DFT results

compound, symmetry, system, method, remark, result
vapor-phase protolysis RhCp(CO)2 + CH3SH → Rh(CH3S)(CO)2 + C5H6, -, -, ωB97M-V//ωB97X-D3(BJ), "this method missed its lab check on activation energies; the saddle lies below the separated products; part of the path wasn't followed, so the barrier may be higher", enthalpy of the singlet transition state relative to the separated reactants at 298 K 76.3 kJ mol⁻¹
4H-SiC, P63mc, "B on C's site next to Be on Si's site, 4H polytype, charge -1, on the C site with 4 Si at 1.89 Å and the Si site with 4 C at 1.89 to 1.90 Å, atom: B with 3 Si at 1.92 Å and 1 Be at 2.49 Å, part of the defect", HSE06 ΔSCF on r2SCAN geometries, "such values missed their lab check, which had only other elements", B 1s BE shift referenced to the boron-on-silicon defect with charge -1 -1.74 eV
argutite (GeO2), -, "Va_Ge, net spin 1 μB at charge -1 and 2 μB at charge -2, in a metastable form at charge -1", HISS, may be a broken-symmetry spin state; this method missed its lab check, double acceptor level (−/2−) above E_v 1.98 eV; double acceptor level (−/2−) below E_c 3.06 eV
"aminated monoclinic HfO2(001), with 3.8 bridging NH2 and 3.8 bridging OH per nm²", -, "one impact of a neutral 25 eV Ar atom, incident along the normal, aimed at a point 0.1 Å from the highest Hf atom, on a line that passes 1.90 Å from H 1.2 Å above the top and 1.82 Å from N 0.4 Å above the top, slab at 0 K", r2SCAN molecular dynamics, "one trajectory, not a mean", largest depth attained by Ar along the inward normal from the uppermost host atom (negative above it) -0.60 angstrom; minimum projectile–H separation during the impact 2.12 angstrom; minimum projectile–Hf separation during the impact 1.62 angstrom; minimum projectile–N separation during the impact 2.16 angstrom; minimum projectile–O separation during the impact 2.11 angstrom; peak recoil kinetic energy of any single O atom in the slab 0.83 eV
gaseous Sc(NH2)(NEtMe)2⁺, -, "doublet, rearranged, cation of: amidobis(ethylmethylamido)scandium", ωB97X-D3(BJ), -, vibrational zero-point energy 6.652 eV
the aqueous cleavage of the Si-Si bond of SiH(SiH3)2-SiH3 (a cluster model of silicon) by HF, -, "2 further explicit waters, etchant at 1 mol/L, direct path with no adduct", LC-ωPBE-D3(BJ)/SMD//B3LYP-D4, this method missed its lab check; the change with temperature is unreliable, log10 of the Eyring rate constant per bond (s⁻¹) at 80 °C and 1 M etchant -10.5
shorted metal-ferroelectric-metal structure of Pca2_1 Hf0.5Zr0.5O2(001) with Mo(110) as top and bottom electrodes, -, "8 cation planes thick, ordered alloy, bcc Mo strained to fit the film, abrupt single-domain model, polarization counted from cubic fluorite, with Nb in place of the metal of the electrode's first plane at its top interface", PBEsol with a finer k-mesh on r2SCAN+rVV10 geometries, not checked against measurements, energy per unit area for upward polarization relative to downward 0.37 J m-2
ZrO2 in the polar orthorhombic (Pca2₁) phase with anion-site N (3.12%) and compensating vacancies on 1.56% of the O sites, -, "(111) film at -2% biaxial strain, Zr32O61N2 cell, uniform polarization reversal through the tetragonal structure", r2SCAN+rVV10, not checked against measurements, "polarisation switching barrier 29.8 meV per formula unit; ΔE(reversed − initial), same dopant site occupancy 17.6 meV per formula unit; ½ΔP on switching, c-axis component 51.6 μC/cm2; projection of the spontaneous electric polarisation onto the film normal 30.8 μC/cm2"